elementary step Si<sub>3</sub>H<sub>8</sub>(ads) + Br(ads) → SiH<sub>3</sub>SiH<sub>2</sub>SiH<sub>2</sub>(ads) + HBr(ads) on C54-TiSi<sub>2</sub>(131) (Si/Ti termination, axes a < b < c) by harmonic transition-state theory on rev-vdW-DF2 (remark: this method missed its lab check on barriers; the saddle has no imaginary mode on a rigid slab; close to its periodic image, so may depend on the cell's size) -> log10 of the forward rate constant in s⁻¹ (200 °C, per site at unit coverages) -9.2, log10 of the forward rate constant in s⁻¹ (300 °C, per site at unit coverages) -5.3, log10 of the forward rate constant in s⁻¹ (400 °C, per site at unit coverages) -2.6
the reaction Mo(CH2CHCH2)(CO)2* → Mo(CH2CHCH2)(CO)* + CO* on Mo(111) by harmonic transition-state theory on rev-vdW-DF2 (remark: this method missed its lab check on barriers) -> log10 of the forward rate constant in s⁻¹ (200 °C) 12.0, log10 of the forward rate constant in s⁻¹ (300 °C) 12.2, log10 of the forward rate constant in s⁻¹ (400 °C) 12.3
elementary step H<sub>2</sub>O* → OH* + H* at the Hf/N-terminated (100) surface of HfN by harmonic transition-state theory on r²SCAN+rVV10//rev-vdW-DF2 (remark: the same calculation in rev-vdW-DF2 missed its lab check on barriers) -> log10 of the forward rate constant in s⁻¹ (200 °C) 9.5, log10 of the forward rate constant in s⁻¹ (300 °C) 9.9, log10 of the forward rate constant in s⁻¹ (400 °C) 10.2, log10 of the backward rate constant in s⁻¹ (300 °C, per site at unit coverages) -6.0, log10 of the reaction probability per collision from the gas (300 °C) 0.0
reaction Co(EtCp)2* → Co(cyclo[C(CHCH3)CHCHCHCH])(EtCp)* + H* on Si-terminated CoSi2(111) precovered with 8.1 H per nm², supercell area of 1.49 nm² by harmonic transition-state theory on rev-vdW-DF2 (remark: this method missed its lab check on clean surfaces' barriers; the layer has a lower arrangement that the search missed; may be too fast, as any rise to the separated fragments isn't counted) -> log10 of the forward rate constant in s⁻¹ (200 °C) 1.0, log10 of the forward rate constant in s⁻¹ (300 °C) 3.1, log10 of the forward rate constant in s⁻¹ (400 °C) 4.5
reaction Sc(acac)3* → Sc(CH3C(O)CHC(CH2)O)(acac)2* + H* on Al/Sc-terminated Al3Sc(111) precovered with 1.5 acac per nm², 2.03 nm² cell, acac: acetylacetonate by harmonic transition-state theory on rev-vdW-DF2 (remark: this method missed its lab check on clean surfaces' barriers; the barrier may be too high, as the path starts above the reactants' lowest state; the layer rearranges into a higher form than its reference, and a lower one may exist; may be too fast, as any rise to the separated fragments isn't counted) -> log10 of the forward rate constant in s⁻¹ (200 °C) 3.3, log10 of the forward rate constant in s⁻¹ (300 °C) 4.9, log10 of the forward rate constant in s⁻¹ (400 °C) 6.1, log10 of the reaction probability per collision from the gas (300 °C, if the layer doesn't block it) 0.0
HCOOH(ads) → CHOH(ads) + O(ads) on the Ir(100) surface by harmonic transition-state theory on optB88-vdW//rev-vdW-DF2 (remark: the same calculation in rev-vdW-DF2 missed its lab check on barriers) -> log10 of the forward rate constant in s⁻¹ (200 °C) 5.7, log10 of the forward rate constant in s⁻¹ (300 °C) 6.8, log10 of the forward rate constant in s⁻¹ (400 °C) 7.5, log10 of the backward rate constant in s⁻¹ (300 °C, per site at unit coverages) 6.2, log10 of the reaction probability per collision from the gas (300 °C) -2.3
surface reaction SiH<sub>2</sub>Cl<sub>2</sub>* → SiH<sub>2</sub>Cl* + Cl* on CsCl-type RuSi (110), Ru/Si-terminated, carrying 12.3 O per nm² beforehand, supercell area of 0.97 nm² by harmonic transition-state theory on rev-vdW-DF2 (remark: this method missed its lab check on clean surfaces' barriers; the surface itself rearranges; it may split as it lands; the layer has a lower arrangement that the search missed; the layer rearranges into a higher form than its reference, and a lower one may exist; the search may have missed a lower arrangement of the layer; may include a further rebuilding of the surface; only an estimate, as no saddle converged) -> log10 of the forward rate constant in s⁻¹ (200 °C) -9.4, log10 of the forward rate constant in s⁻¹ (300 °C) -5.7, log10 of the forward rate constant in s⁻¹ (400 °C) -3.0
loss of a C atom from CCHCCCHCHCC* to the Rh(100) surface, leaving CHCCCHCHCC* + C* by harmonic transition-state theory on optB88-vdW//rev-vdW-DF2 (remark: the same calculation in rev-vdW-DF2 missed its lab check on barriers; close to its periodic image, so may depend on the cell's size) -> log10 of the forward rate constant in s⁻¹ (200 °C) 0.9, log10 of the forward rate constant in s⁻¹ (300 °C) 2.9, log10 of the forward rate constant in s⁻¹ (400 °C) 4.4, log10 of the backward rate constant in s⁻¹ (300 °C, per site at unit coverages) -1.5
CH<sub>3</sub>CHO(ads) → CH<sub>3</sub>CO(ads) + H(ads) on the Pt(111) surface by harmonic transition-state theory on optB88-vdW//rev-vdW-DF2 (remark: the same calculation in rev-vdW-DF2 missed its lab check on barriers) -> log10 of the forward rate constant in s⁻¹ (200 °C) 12.1, log10 of the forward rate constant in s⁻¹ (300 °C) 12.2, log10 of the forward rate constant in s⁻¹ (400 °C) 12.3, log10 of the backward rate constant in s⁻¹ (300 °C, per site at unit coverages) 3.0, log10 of the reaction probability per collision from the gas (300 °C) -1.3
reaction Ni(Me-amd)2* → Ni(Me-amd)* + Me-amd* on Al-terminated Ni2Al3(10-11), Me-amd: N,N'-dimethylacetamidinate by harmonic transition-state theory on RPBE//rev-vdW-DF2 (remark: no saddle, as the path falls straight to the products) -> log10 of the forward rate constant in s⁻¹ (200 °C) 11.7, log10 of the forward rate constant in s⁻¹ (300 °C) 11.8, log10 of the forward rate constant in s⁻¹ (400 °C) 12.0, log10 of the backward rate constant in s⁻¹ (300 °C, per site at unit coverages) -1.6, log10 of the reaction probability per collision from the gas (300 °C) 0.0
the reaction Ta(CH3)3Cl2* → Ta(CH2)(CH3)2Cl2* + H* on Si-terminated TaSi2(10-12) precovered with 7.9 Cl per nm², 1.53 nm² cell by harmonic transition-state theory on RPBE//rev-vdW-DF2 (remark: the surface itself rearranges; the layer rearranges into a lower form than its reference; counts from the reactant's rearranged layer; the top may be too high, as its layer is in a higher form than the reactant's; may include a further rebuilding of the surface; may be too fast, as any rise to the separated fragments isn't counted; the reactant is unbound in this method, so this means little) -> log10 of the forward rate constant in s⁻¹ (200 °C) -20.7, log10 of the forward rate constant in s⁻¹ (300 °C) -15.1, log10 of the forward rate constant in s⁻¹ (400 °C) -11.1
the reaction Ru(cyclo[CCHCHCHCH])* → Ru* + cyclo[CCHCHCHCH]* on Ru(10-11) by harmonic transition-state theory on r²SCAN+rVV10//rev-vdW-DF2 (remark: the same calculation in rev-vdW-DF2 missed its lab check on barriers; an adsorbate's ring lies on the surface, and has nearly left its metal) -> log10 of the forward rate constant in s⁻¹ (200 °C) 5.6, log10 of the forward rate constant in s⁻¹ (300 °C) 7.0, log10 of the forward rate constant in s⁻¹ (400 °C) 7.9